Simulation summary

crystal & system & functional & remark & Bader charge of O (ground state) [e] & Bader charge of O (with the core hole, counting its charge) [e] \\
\hline
non-crystalline InGaZnO₄ carrying 6.9 OH per nm² of surface & surface O atom (bonded to Ga, and to Zr of the adsorbate; 0.5 Å below the adsorbate-free surface's top heavy atom) beside the adsorbed product of the step O-Zr(NEtMe)3* + H2O → O-Zr(NEtMe)2(OH)* + HNEtMe (earlier: Zr(NEtMe)4 binds at O-H and loses NEtMe as HNEtMe), at a coverage of 0.86/nm² & r²SCAN on r²SCAN+rVV10 geometries & one small patch, and a learned potential made the glass; the surface is metastable, as it has a lower form; the product may have lower forms & -1.25 & -0.75 \\